Simulation summary

PBEsol on HSE06 geometries predicts that K on Al's site in wurtzite AlN [P63mc] (charge +1, spin 3/2, about C3v symmetry, nucleus: Al with 4 N at 1.88 to 1.90 Å, 3.25 Å from the atom with the most spin, mean of 3 alike) (remark: a state with opposed spins is lower; the ground state is unsure; the isotropic part lacks core polarization) has an isotropic ²⁷Al hyperfine coupling a of 0.39 MHz and an axial ²⁷Al hyperfine coupling b (A∥ = a + 2b) of 0.24 MHz.